DFT results

When MgVRu2 (P4/mmm) is calculated with optB88-vdW (remark: doubtful: it includes the strain energy of another functional's geometry), the formation energy is -0.27 eV per atom.

When cubic Ba2ZnSeO6 (Fm-3m, no. 225) ((001)-plane biaxial strain: +2.4%, cell clamped out of plane) is calculated with PET-MAD-S 1.6+D3(BJ) (machine-learned potential) (remark: without LO-TO splitting), the highest zone-center phonon frequency is 587 cm⁻¹.

When SnGe3C2 (P3m1) (at 5 GPa) is calculated with DFT (LDA), the lowest optical phonon at the zone centre (negative if imaginary) is 67.67 cm⁻¹.

When tetragonal HfAgGa2 (P4/mmm, no. 123) is calculated with MACE-MPA-0 (machine-learned potential), the formation energy is -0.31 eV per atom.

We ran DFT-PBEsol on orthorhombic Ti3CoIr2Al6 (Cmmm, no. 65) (pressure: 5 GPa) and found that its volume is 13.9 Å³ per atom.

We ran PET-MAD-S 1.6 (machine-learned potential) on trigonal BaMg2P2O8 (P-3, no. 147) (remark: without LO-TO splitting) and found that its highest zone-center phonon frequency is 1167 cm⁻¹.

We ran r2SCAN+D3(BJ) on monoclinic La4AsPCl4 (C2/m, no. 12) and found that its volume is 29.0 Å³ per atom.

When orthorhombic Au3TaSe2Te2 (Cmm2, no. 35) (constrained to the Ag3TaSe2Te2 lattice) is calculated with TASK, the calculated band gap is 1.16 eV.

We ran HSE06+BSE on rhombohedral MgLa2SnO6 (R-3, no. 148) and found that its refractive index at 589 nm with excitons is 2.104.

We ran DFT-r2SCAN on stannite-type CuMn2InSe4 (remark: without LO-TO splitting) and found that its highest zone-center phonon frequency is 226 cm⁻¹.

When AlTe (Fm-3m) (+1.5% uniaxial strain along [001]) is calculated with MS-PBEl, the volume is 24.8 Å³ per atom.

We ran DFT-r2SCAN on rhombohedral Lu2YBiO6 (R3, no. 146) and found that its static dielectric constant is 25.2.

When cubic Cu3Si (tricopper silicide) (Pm-3m, no. 221) (constrained to the Cu3Ge lattice) is calculated with DFT-PBEsol, the density of states within about 0.2 eV of the Fermi level is 0.311 states/eV per atom and the mean Fermi velocity is 9.411 10⁵ m/s.

We ran DFT (LDA) on cubic MgScPtRh (F-43m, no. 216) and found that its mean Fermi velocity is 4.139 10⁵ m/s.

We ran PET-OMat-S (machine-learned potential) on PtPdTl (C2/m) and found that its volume is 17.9 Å³ per atom.

We ran DFT-HSE06 on tetragonal CaPtN (P4_2/mmc, no. 131) (remark: without LO-TO splitting) and found that its highest zone-center phonon frequency is 894 cm⁻¹.

We ran rVV10 on monoclinic C2H3AuClN (P2_1/m, no. 11) and found that its formation energy is -0.13 eV per atom.

When BaMgSe2 (P63/mmc) is calculated with MACE-MPA-0 (machine-learned potential), the bulk modulus is 49 GPa.

When tetragonal La2SrIn (P4/mmm, no. 123) is calculated with PBEsol+D3(BJ)+SOC (remark: doubtful), the density of states within about 0.2 eV of the Fermi level is 1.581 states/eV per atom.

When tetragonal Mg2Zn3Se5 (I4/mmm, no. 139) is calculated with DFT (LDA), the density of states within about 0.2 eV of the Fermi level is 0.233 states/eV per atom.

When monoclinic TiTaCu2 (P2/m, no. 10) is calculated with DFT-PBEsol (remark: without LO-TO splitting), the highest zone-center phonon frequency is 232 cm⁻¹.

We ran HSE12s on cubic FeSi (iron monosilicide) (Pm-3m, no. 221) ((110)-plane biaxial strain: +1%) and found that its calculated band gap is 0.00 eV. In the lab, unstrained FeSi (B20 (ε), P213) shows a band gap of 0.05 eV.

When Ga2Sc2BN5 (Imm2) (on the lattice of Ga2Al2BN5) is calculated with DFT-HSE06, the lowest optical phonon at the zone centre (negative if imaginary) is -110.7 cm⁻¹.

When monoclinic TlGaSSe (C2/m, no. 12) (under uniaxial strain of -1.5% in the [100] direction) is calculated with rVV10, the lowest optical phonon at the zone centre (negative if imaginary) is 29.47 cm⁻¹.

When ZnSnBi2 (I-42d) (-0.75% uniaxial strain along [001]) is calculated with DFT-PBEsol, the lowest optical phonon at the zone centre (negative if imaginary) is 24.33 cm⁻¹.

We ran MACE-MPA-0 (machine-learned potential) on cubic RuNi3Si8 (Pm-3m, no. 221) ((001)-plane biaxial strain: +2.4%, cell clamped out of plane) and found that its energy relative to the unstrained cell is 15.66 meV/atom and its mean in-plane stress, positive in tension is 7.150 GPa.

We ran PET-OMat-S (machine-learned potential) on tetragonal PbSi5C6 (P-4m2, no. 115) and found that its formation energy is 0.12 eV per atom.

When tetragonal Ba4PTe2I (I4/mmm, no. 139) is calculated with MS-PBEl, the volume is 43.5 Å³ per atom.

When tetragonal LaLuCu2O2S2 (P4mm, no. 99) is calculated with HISS, the calculated smallest direct gap is 2.976 eV.

We ran DFT-r2SCAN on tetragonal Nb2MoCo (P4/mmm, no. 123) (under uniaxial strain of +2.4% in the [001] direction) and found that its density of states within about 0.2 eV of the Fermi level is 0.623 states/eV per atom, its mean Fermi velocity is 3.870 10⁵ m/s, its spin polarisation near the Fermi level is 49.00 %, its largest spin moment on one atom is 1.621 μB, its energy relative to the unstrained cell is 7.107 meV/atom and its uniaxial stress, positive in tension is 5.843 GPa.

When trigonal W2Al (P-3m1, no. 164) is calculated with EAM (force field), the shear modulus (Hill average) is 73.44 GPa, the Young's modulus (Hill average) is 197.0 GPa, the elastic constant C11 is 317.0 GPa, the elastic constant C12 is 155.8 GPa, the elastic constant C13 is 141.7 GPa and the elastic constant C33 is 349.8 GPa.

When monoclinic RbNaI2O6 (Pm, no. 6) is calculated with DFT-PBEsol, the calculated band gap is 2.14 eV.